At the HSE06 level, Bi2Ga2Hf3Ni4Ti (space group C2, No. 5) shows an average nearest-neighbor distance around Hf (CN = 10) of 2.831 angstrom and an average nearest-neighbor distance around Ti (CN = 10) of 2.807 angstrom.